Computed values

HSE06 ΔSCF on r2SCAN+rVV10 geometries gives an O atom (in a molecule with no bond to the surface; bonded to C and Si; one of 3 alike) of intact adsorbed (3-aminopropyl)triethoxysilane on β-Si3N4(0001) with 6.0 NH2 and 6.0 NH per nm² (coverage 0.67 per nm²) (remark: not checked against measurements) a core-level O 1s binding-energy shift (relative to O bonded to C and Si in gaseous APTES) of -0.62 eV.
PBEsol ΔSCF on r2SCAN+rVV10 geometries gives an O atom (bonded to C and Si; one of 2 alike) of intact adsorbed SiPh(OMe)3 on amorphous SiO<sub>2</sub> after drying, with 1.4 free OH/nm² and exposed, strained Si centers (coverage 0.69 per nm²) (remark: not checked against measurements; one small patch, and a learned potential made the glass; the surface is metastable, as it has a lower form; at best metastable, as a reacted form is lower) a core-level O 1s binding-energy shift (relative to O bonded to C and Si in gaseous SiPh(OMe)3) of 0.97 eV.